DFT results

Formula  Case  Method  Remark  Distance between As and its nearest neighbor Al in the -3 charge state [Å]
normal spinel MgAl2O4  As interstitial (As_i)  DD-RSH-CAM  the guest may have taken a host atom's site  2.29
Y3Al5O12 garnet  As interstitial (As_i)  r²SCAN  the guest may have taken a host atom's site; this charge state isn't settled  2.27